Computed values

The reaction RuO4 → RuO4* (in which the surface's Si-N bond parts) at a full inhibitor layer of pivalic acid (bound by tBuCOOH + NH2* → C5H9O2* + NH3; 3.4 per nm²) on amorphous Si3N4 with 4.3 NH2 and 4.3 NH per nm² (1.16 nm² cell) was studied in r2SCAN+rVV10 (remark: not checked against measurements; a structure isn't fully relaxed; from a constrained structure, not a true saddle; its edge-sharing tetrahedra may be unusually reactive; one patch of a glass that a learned potential made; other bonds change too; the slab has a lower form), where its TS energy relative to separated reactants equals 3.50 eV and its shift of the transition-state energy by the inhibitor, inhibited less uninhibited surface, each at its best site equals 3.10 eV.

Within RPBE, Co substituting for Si at the (110) twin boundary in MnP-type NiSi (one solute atom per 0.68 nm²) (remark: not checked against measurements; the fracture surfaces are metastable) is found to have a free-surface minus interface segregation energy per solute atom (Rice-Wang, negative = embrittling), with the solute at its as-cleaved surface site of 0.34 eV.

Within GGA-PBEsol, indium hopping between interstitial positions in Ge-I (path: the lowest for long-range travel, charge +1) (remark: a rival form or path lies close; the same calculation in r2SCAN missed its lab check) is found to have a ΔV_m (> 0 if the migration barrier rises under compression) of 5.9 Å³, a strain derivative of the migration barrier for biaxial strain in the (001) plane (tensile positive), minimum over orientations of -29 meV/%, a rate of change of the diffusion barrier with equibiaxial tensile strain in the (001) plane, highest value over orientations of -28 meV/%, a min. dE_m/dε over orientations (uniaxial stress ∥ [110], tensile ε > 0) of -52 meV/% and a largest (most positive) strain coefficient of the migration energy among orientations, under uniaxial tension along [110] of 24 meV/%.

the Nb–Au pair (neutral atoms, isolated) (lowest electronic state found, unrestricted calculation) was studied in scalar-relativistic ωB97M-V (remark: unlike r2SCAN's), where its difference between the numbers of majority- and minority-spin electrons at 0.8 Å equals 2.

Within DFT-LDA, bilayer α-In2Se3 with oppositely polarized layers (tetrahedral sides outward) sliding from AbBcA BaCcB into AbBcA CbAaC registry (+4% equibiaxial strain, bottom-up stacking notation, uppercase anions) (remark: not checked against measurements; rough, as the gap is nearly or fully closed) is found to have a change in the electrostatic potential offset (upper vacuum plateau minus lower) of -82.4 mV, an out-of-plane 2D switchable polarisation (magnitude of ΔP_z/2) of 0.365 pC/m and a maximum lateral force per unit area during interlayer sliding of 484 MPa.

C on O's site next to P on Si's site in alpha-quartz SiO2 [P3221] (charge +1, spin 1, about C1 symmetry, nucleus: P with 3 O at 1.53 Å and 1 C at 1.71 Å, part of the defect, 1.71 Å from the atom with the most spin) was studied in HSE (remark: the isotropic part lacks core polarization), where its smallest-magnitude principal value of the ³¹P hyperfine tensor equals -62.3 MHz, its median-magnitude eigenvalue of A(³¹P) equals -65.1 MHz and its largest-magnitude principal value of the ³¹P hyperfine tensor equals -79.1 MHz.

The removal of one surface atom as MoBr5(g) on initially clean Mo(110) after adsorption of 7.2 Br atoms per nm² (A = 0.84 nm² per surface cell) was studied in rev-vdW-DF2//r2SCAN+rVV10 (remark: not checked against measurements; an upper bound), where its E_rem, lowest value among the sites found, any ligands sourced from the surface equals 11.15 eV.

Within RPBE//rev-vdW-DF2, the reaction cyclo[CCCH2CH2CCHCH2CH]* → cyclo[CCCH2CH2CCCH2CH]* + H* on Ir(111) is found to have a barrier height from the adsorbed reactant to the transition state of 0.74 eV.

dissociative ionization of gas-phase ZrHF by electron impact to give ZrH⁺ + F + 2e⁻ was studied in ωB97M-V//ωB97X-D3(BJ) (remark: not checked against measurements), where its E_th (thermochemical, 0 K) equals 13.22 eV.

The reaction Si-O + HCl → Si-Cl + H-O of one molecule with one Si-O bond in amorphous SiO2 containing one OH for every six silicon atoms (simulated as Si36O75H6) (site selected as typical, Si–O distance 1.59 Å, first shell of 4 O for the attacked Si and 2 Si for the leaving O, Si–O–Si = 172°) was studied in PBE0-D3(BJ) on r2SCAN+rVV10 geometries (remark: the glass is a bond-switching model; the attacked bond doesn't fully break), where its calculated Γ-point band gap of the cell at the transition state equals 7.05 eV and its calculated Γ-point band gap of the product supercell equals 7.52 eV.

A Ga atom (bonded to 5 O at 1.92 to 2.06 Å) in amorphous indium gallium zinc oxide with an atomic ratio of In:Ga:Zn = 3:1:1 (undefected host, quenched structure no. 2) was studied in r2SCAN with semicore states (remark: such values missed their lab check; a learned potential made the glass), where its ⁷¹Ga C_Q equals 10.6 MHz.

Within r2SCAN + Boltzmann transport with a constant mean free path, B19 Mg0.5Cd0.5 (r2SCAN-relaxed structure, b < a < c) (remark: this method missed its lab check; the bands' parts of the mean Hall coefficient nearly cancel, so unequal scattering could change even its sign) is found to have an ordinary Hall coefficient R_0 at 295 K in a weak field parallel to a (negative for electron-like carriers) of 2.17 ×10⁻¹⁰ m³/C, a low-field ordinary Hall constant at 295 K for a field applied along the b direction (positive if hole-like) of 1.07 ×10⁻¹⁰ m³/C, a normal Hall coefficient at 295 K in a weak magnetic field parallel to c (negative for n-type conduction) of 2.35 ×10⁻¹⁰ m³/C and a direction-averaged ordinary low-field Hall coefficient R_H at 295 K (negative for electrons) of 1.86 ×10⁻¹⁰ m³/C.